Calculated properties

formula	symmetry	case	experiment	method	remark	result
trigonal VPt4SSe9	P3m1	tellurium atom occupying a selenium lattice site (site 8 of 9), 1 in 27	-	PET-OMat-S (machine-learned potential)	doubtful: it includes the strain energy of another functional's geometry	substitution energy E_sub 0.11 eV
orthorhombic Ti3Nb3Ge4	Amm2	-	-	PBEsol	-	formation energy -0.66 eV/atom
triclinic La2ScFeO6	P-1	neutral lanthanum-site vacancy, 30-atom cell	-	r2SCAN	not the ground state	mean radial displacement of the defect's first coordination shell (positive outward) 0.402 Å; maximum change in position of a host atom 0.512 Å
hexagonal Y3AuAl3Ge2	P-62m	-	-	PBEsol	-	density of states N(E) averaged over approximately EF ± 0.2 eV 0.498 states/eV per atom; G_Hill 46.83 GPa; Young's modulus (Voigt–Reuss–Hill average) 119.9 GPa; elastic stiffness constant C11 128.9 GPa; elastic stiffness constant C12 72.61 GPa; elastic stiffness constant C13 60.41 GPa
tetragonal Ba2HfO4	I4/mmm	-	-	HSE06@PBE	-	theoretical band gap Eg 4.97 eV
GeSi3	Pmm2	neutral Si vacancy (next to 2 Ge and 2 Si), 32-atom cell	-	r2SCAN	doubtful: the moment doesn't fit the electron count, so bands are partly filled on this k-mesh	net spin magnetic moment per cell 0.812 μ_B; maximum atom-resolved spin moment 0.196 μ_B
tetragonal YTaO4 (yttrium tantalate)	I41md	(110) slab, 4.9 Å film	-	MS2	-	IP 7.72 eV
tetragonal Cd2GeSe4	I-42m	-	-	HISS	-	theoretical band gap Eg 2.68 eV
tetragonal NiCu3	I4/mmm	-	Cu0.75Ni0.25 (alloy, Fm-3m): band gap 0 eV (metallic, no gap)	r2SCAN+rVV10	-	theoretical band gap Eg 0.00 eV
NbWS4	Cm	sheet, 1 layer	-	rev-vdW-DF2	-	cleaving energy 0.42 J/m2
Co2Te2ClBr	Pmm2	sheet, 1 layer	-	r2SCAN+rVV10	-	formation energy -0.36 eV/atom
CaMgYZn	F-43m	-	-	SevenNet-l3i5 (machine-learned potential)	-	formation energy -0.16 eV/atom
monoclinic Ca3Bi3As2PSe3	Cm	-	-	MACE-MPA-0 (machine-learned potential)	-	G_Hill 29.00 GPa; Young's modulus (Voigt–Reuss–Hill average) 72.56 GPa; highest Gamma-point phonon wavenumber of the calculated cell 211.7 cm^-1; Hill-averaged Poisson ratio 0.251; speed of sound (longitudinal, polycrystalline) 3.846 km/s; S-wave velocity of the polycrystalline material 2.218 km/s
Mo5B2P	Fmmm	As substituting for P, 1 in 4	-	r2SCAN	-	substitution energy E_sub 1.15 eV
chalcopyrite cadmium silicon arsenide	I-42d	manganese atom occupying a silicon lattice site, 6.25% Mn	-	r2SCAN	-	cell parameter a 5.918 Å; c-axis lattice parameter 10.97 Å; average nearest-neighbor distance at the 4-coordinate dopant site 2.421 Å; change in average atomic volume 0.310 %
trigonal Sc3CuZn3Si2	P31m	neutral zinc-on-silicon antisite defect, 27-atom cell	-	HSE06	-	density of states N(E) averaged over approximately EF ± 0.4 eV 0.270 states/eV per atom